Calculations on an In atom (with a share of the trapped electrons; neighbours O at 2.11, 2.12, 2.22 and 2.41 Å; nearest metal In at 2.88 Å; 4.34 Å from the defect) at interstitial H (charge -1; as a hydroxyl; nearest metals Ga at 2.5 Å, Zn at 2.5 Å, In at 2.6 Å, In at 2.6 Å and Zn at 3.3 Å) in amorphous InGaZnO4 quenched at 3 K/ps with r²SCAN (remark: a learned potential made the glass; it may ionize in a larger cell; metals trap two of the electrons, and in HSE06 such forms are almost never as stable as charge +1) yield an excess s-electron population in the atomic sphere over that of the same atom in the absence of the defect of 0.16.